DFT results

1. rhombohedral SnMo3Nb3Si (R3, no. 146): DFT (r2SCAN) occupation n_4d per Nb atom 4.3, centre of gravity of the occupied Nb 4d states with respect to the Fermi energy -2.36 eV, occupation n_4d per Mo atom 5.3, centre of gravity of the occupied Mo 4d states with respect to the Fermi energy -2.32 eV, occupation n_5s per Sn atom 1.1, centre of gravity of the occupied Sn 5s states with respect to the Fermi energy -8.90 eV
2. monoclinic BiN3O9 (P21/c, no. 14): r2SCAN+rVV10 occupation n_6s per Bi atom 2.0, normalized first moment of the occupied Bi 6s projected density of states about the VBM -8.04 eV, occupation n_6p per Bi atom 1.3, normalized first moment of the occupied Bi 6p projected density of states about the VBM -4.79 eV, occupation n_2p per N atom 1.8, normalized first moment of the occupied N 2p projected density of states about the VBM -7.53 eV
3. Zr4NbGa3 (I4/mcm): DFT (r2SCAN) occupation n_4d per Zr atom 3.0, centre of gravity of the occupied Zr 4d states with respect to the Fermi energy -1.51 eV, occupation n_4d per Nb atom 4.3, centre of gravity of the occupied Nb 4d states with respect to the Fermi energy -1.76 eV, occupation n_4s per Ga atom 1.1, centre of gravity of the occupied Ga 4s states with respect to the Fermi energy -6.58 eV
4. monoclinic RbHIBr (Pm, no. 6): r2SCAN+rVV10 occupation n_4p per Br atom 5.4, normalized first moment of the occupied Br 4p projected density of states about the VBM -2.04 eV
5. orthorhombic Hf3Sc (Pmm2, no. 25): DFT (r2SCAN) occupation n_3d per Sc atom 1.8, centre of gravity of the occupied Sc 3d states with respect to the Fermi energy -1.21 eV, occupation n_5d per Hf atom 3.1, centre of gravity of the occupied Hf 5d states with respect to the Fermi energy -1.42 eV
6. rhombohedral Pt2V3Ta3 (R32, no. 155): DFT (r2SCAN) occupation n_5d per Ta atom 4.1, centre of gravity of the occupied Ta 5d states with respect to the Fermi energy -2.65 eV, occupation n_3d per V atom 3.9, centre of gravity of the occupied V 3d states with respect to the Fermi energy -1.71 eV, occupation n_5d per Pt atom 8.7, centre of gravity of the occupied Pt 5d states with respect to the Fermi energy -4.75 eV
7. RaPb3Br8 (Pm-3m): r2SCAN+rVV10 occupation n_6s per Pb atom 2.0, normalized first moment of the occupied Pb 6s projected density of states about the VBM -6.41 eV, occupation n_6p per Pb atom 1.3, occupation n_4p per Br atom 5.5, normalized first moment of the occupied Br 4p projected density of states about the VBM -1.24 eV
8. La2Au4Zn3In (P-4m2): DFT (r2SCAN) occupation n_5d per La atom 2.2, centre of gravity of the occupied La 5d states with respect to the Fermi energy -2.40 eV, occupation n_4f per La atom 0.2, centre of gravity of the occupied La 4f states with respect to the Fermi energy -1.78 eV, occupation n_5d per Au atom 9.7, centre of gravity of the occupied Au 5d states with respect to the Fermi energy -4.89 eV
9. monoclinic Li2NiSnP2O8 (P21/m, no. 11): r2SCAN+U occupation n_3d per Ni atom 8.2, normalized first moment of the occupied Ni 3d projected density of states about the VBM -3.50 eV, occupation n_5s per Sn atom 1.8, normalized first moment of the occupied Sn 5s projected density of states about the VBM -3.61 eV, occupation n_5p per Sn atom 1.0, normalized first moment of the occupied Sn 5p projected density of states about the VBM -4.33 eV
10. monoclinic InCo5La11 (C2/m, no. 12): DFT (r2SCAN) occupation n_5s per In atom 1.3, centre of gravity of the occupied In 5s states with respect to the Fermi energy -5.21 eV, occupation n_5p per In atom 2.3, centre of gravity of the occupied In 5p states with respect to the Fermi energy -1.07 eV
11. orthorhombic In9Ag2La3 (Immm, no. 71): DFT (r2SCAN) occupation n_5s per In atom 1.1, centre of gravity of the occupied In 5s states with respect to the Fermi energy -5.94 eV, occupation n_5p per In atom 2.1, centre of gravity of the occupied In 5p states with respect to the Fermi energy -2.96 eV
12. monoclinic AlYSe3 (Pm, no. 6): r2SCAN+rVV10 occupation n_4d per Y atom 1.8, occupation n_3p per Al atom 1.7, occupation n_4p per Se atom 4.6, normalized first moment of the occupied Se 4p projected density of states about the VBM -2.11 eV